Calculated properties

SCAN+rVV10 predicts that In2TeSe [Fmmm] (-2.25% biaxial strain in the (010) plane, other dimensions held) has a total energy per atom referenced to zero strain of 7.300 meV/atom and an avg. in-plane stress (+ = tension) of -1.780 GPa.

vdW-DF-cx gives GeSi$_{5}$ [Fmm2] (remark: doubtful: the gap is so narrow that the bands may be crossed or inverted) a theoretical smallest direct gap of 0.342 eV.

r²SCAN gives Mo$_{2}$Re$_{2}$TaTi [Imm2] (at 5 GPa) a longest center-to-vertex distance in the Mo coordination polyhedron of 2.583 Å and a ΔV/V$_{0}$ of -1.822 %.

GGA-PBEsol predicts that ScNiGa [P-62m] (+3% uniaxial strain along [1-100], other dimensions held) has a uniaxial stress (+ tensile, − compressive) of 5.092 GPa.

GGA-PBEsol gives AlAs$_{4}$In$_{5}$P$_{2}$ [P4mm] (-2% uniaxial strain along [110]) an electronic DOS in a window of about ±0.4 eV centered on the Fermi energy of 0.445 states/eV per atom, a total energy per atom referenced to zero strain of 3.874 meV/atom and a uniaxial stress (+ tensile, − compressive) of -3.090 GPa.

r2SCAN+rVV10 gives Rh2Co3PtAl2 [Pmmm] a magnetization M of 0.83 μ_B/atom.

PBEsol+U predicts that ordered Sr$_{0.5}$Ca$_{0.5}$Ni$_{2}$F$_{6}$ [C2/m] has a magnetization M of 0.44 μ_B/atom.

GGA-PBEsol gives Al$_{3}$NiPd$_{2}$Zr$_{3}$ [P$\bar{6}$2m] (+0.5% uniaxial strain along [11-20]) a cell volume per atom of 16.8 Å^3/atom.